{"compound": "Co", "space_group": "P63/mmc", "system": "in uniaxial strain normal to (11-20), lateral lattice held", "method": "GGA-PBEsol", "remark": "past the first instability in PBEsol", "stiffness of the softest long-wavelength acoustic mode at a tensile strain of 12% [GPa]": -1.5, "stiffness of the softest long-wavelength acoustic mode at a tensile strain of 15% [GPa]": -14.5, "stiffness of the softest long-wavelength acoustic mode at a tensile strain of 18% [GPa]": -13.2, "stiffness of the softest long-wavelength acoustic mode at a tensile strain of 27% [GPa]": -21.5, "stiffness of the softest long-wavelength acoustic mode at a tensile strain of 42% [GPa]": -5.7}
{"compound": "InAs", "space_group": "F4̄3m", "system": "sheared along [112̄] on the (111) plane with hydrostatic pressure held at 4 GPa, remaining stresses relaxed, stress and strain referenced to the hydrostatically compressed crystal", "method": "r²SCAN", "ρv² of the slowest elastic wave under 28% shear strain [GPa]": 3.5}
{"compound": "RhAl", "space_group": "Pm3̄m", "system": "under [100] uniaxial tensile stress", "method": "r²SCAN", "remark": "past the first instability in r2SCAN", "stiffness of the softest long-wavelength acoustic mode at a tensile strain of 27.5% [GPa]": 34.0, "stiffness of the softest long-wavelength acoustic mode at a tensile strain of 30% [GPa]": 26.4, "stiffness of the softest long-wavelength acoustic mode at a tensile strain of 47.5% [GPa]": -21.7}
{"compound": "AlAs", "space_group": "F4̄3m", "system": "under [221] uniaxial tensile stress", "method": "r²SCAN", "stiffness of the softest long-wavelength acoustic mode at a tensile strain of 17.5% [GPa]": 9.5}
{"compound": "SrF2", "space_group": "Fm-3m", "system": "fluorite-type structure, in shear on (001) along [100], other stresses relaxed", "method": "r²SCAN", "remark": "past the first instability in r2SCAN", "ρv² of the slowest elastic wave under 28% shear strain [GPa]": 8.4, "ρv² of the slowest elastic wave under 31.5% shear strain [GPa]": 1.3, "ρv² of the slowest elastic wave under 35% shear strain [GPa]": -7.7}
{"compound": "RuSi", "space_group": "Pm3̄m", "system": "sheared along [11̄1] on (110), cell otherwise free to relax", "method": "r²SCAN", "ρv² of the slowest elastic wave under 10.5% shear strain [GPa]": 64.5}
{"compound": "Rh", "space_group": "Fm3̄m", "system": "pulled along [111] under a steady isostatic pressure of 4 GPa, otherwise free to deform, stress and strain zeroed after pressurization", "method": "r²SCAN", "remark": "run without spin, though a magnetic state lies lower at the highest stress; past the first instability in r2SCAN", "stiffness of the softest long-wavelength acoustic mode at a tensile strain of 10% [GPa]": 50.4, "stiffness of the softest long-wavelength acoustic mode at a tensile strain of 17.5% [GPa]": 2.0}
{"compound": "SiC", "space_group": "F-43m", "system": "in tension along [211], other stresses relaxed", "method": "r²SCAN", "stiffness of the softest long-wavelength acoustic mode at a tensile strain of 15% [GPa]": 68.5}
{"compound": "IrO2", "space_group": "P42/mnm", "system": "rutile-type structure, in shear on (110) along [001], other stresses relaxed", "method": "r²SCAN", "remark": "past the first instability in r2SCAN", "ρv² of the slowest elastic wave under 31.5% shear strain [GPa]": -37.1}
{"compound": "TiO2", "space_group": "P42/mnm", "system": "rutile-type structure, in shear on (001) along [010], other stresses relaxed", "method": "r²SCAN", "ρv² of the slowest elastic wave under 1.4% shear strain [GPa]": 45.9}
{"compound": "GeTe", "space_group": "R3m", "system": "polar rhombohedral structure, in compression along [10-10], other stresses relaxed", "method": "r²SCAN", "lowest elastic wave modulus when strained 6% in compression [GPa]": 5.4, "lowest elastic wave modulus when strained 8% in compression [GPa]": 2.1}
{"compound": "Ti2AlN", "space_group": "P63/mmc", "system": "MAX-phase structure, in shear on (0001) along [1-100], other stresses relaxed", "method": "r²SCAN", "ρv² of the slowest elastic wave under 12.2% shear strain [GPa]": 9.1}